Calculated properties

Within r2SCAN molecular dynamics, the recoil ejection of F from the surface of hydroxylated monoclinic HfO2(-111), with 2.3 terminal OH and 2.3 bridging OH per nm², then modified (OH replaced by F: 3.1 per nm²) (kick along the outward normal to the F atom, which has 2 F-Hf bonds to the surface and lies 0.81 Å below the highest atom, 1.31 nm² cell at 0 K, one trajectory after a recoil of 7.957 eV) is found to have a kinetic energy of the F along the normal (at 6.11 fs) of 7.07 eV, a kinetic energy of the F along the normal (at 12.77 fs) of 5.69 eV, a kinetic energy of the F along the normal (at 18.91 fs) of 4.71 eV, a kinetic energy of the F along the normal (at 27.07 fs) of 3.82 eV, a kinetic energy of the F along the normal (at 35.97 fs) of 3.19 eV and a kinetic energy of the F along the normal (at 44.97 fs) of 2.78 eV.

The recoil ejection of F from the surface of initially bare diamond(100), with symmetric dimers (2×1), then modified (added F: 2.0 per nm²) (T = 0 K, cell area A = 1.01 nm², E_recoil = 5.804 eV, outward and ⊥ surface, outermost F bound to 1 surface C, single trajectory) was studied in r2SCAN molecular dynamics, where its kinetic energy of the F along the normal (at 7.44 fs) equals 4.03 eV, its kinetic energy of the F along the normal (at 17.06 fs) equals 2.09 eV, its kinetic energy of the F along the normal (at 30.3 fs) equals 1.18 eV and its kinetic energy of the F along the normal (at 45.85 fs) equals 0.86 eV.